| formula | symmetry | method | cell volume per atom [Å^3/atom] |
|---|---|---|---|
| ordered PdTe0.25Se0.25S1.5 | P1 | PBEsol | 19.8 |